DFT results

Formula; Space group; Theory; Remark; Magnetic moment per atom [Bohr magnetons per atom]; measured
Zn3InGaN4; P1; r2SCAN; -; 0.00; -
Ba4Hf3Ta8O23; P-3m1; r2SCAN; -; 0.00; -
FeCuAsI; Cm; r2SCAN+rVV10; -; 0.00; -
Rb4Ho4TcGe; P21/m; r2SCAN; "4f moments left out; the magnetic order is undecided"; 0.03; -
Na4Cd2SnSiS8; P1; r2SCAN+rVV10; -; 0.00; -
Li2V(PO4)F2; Pnma; HSE06; the magnetic order is undecided; 0.20; -
Ru2InSb5; C2/m; r2SCAN+rVV10; -; 0.00; -
InReO4; I41md; r2SCAN; -; 0.00; -
LiTi2N3; Cmcm; r2SCAN; -; 0.00; -
BaHfSnTe5; C2/m; r2SCAN; -; 0.00; -
Ti3Pt5; Amm2; r2SCAN; -; 0.00; -
LaBiPdS5; Pmmn; r2SCAN+rVV10; -; 0.00; -
EuNi3N3; P6/mmm; r2SCAN; -; 0.70; -
YTiO3; Cc; r2SCAN+U; the magnetic order is undecided; 0.07; YTiO3 (phase not stated): saturation moment per atom 0.168 μB (4.2 K, b and c are easy axes, magnetization)
Sc2ZrTaN5; Cmc21; r2SCAN; -; 0.00; -
Er4MgCo; F-43m; r2SCAN; 4f moments left out; 0.00; -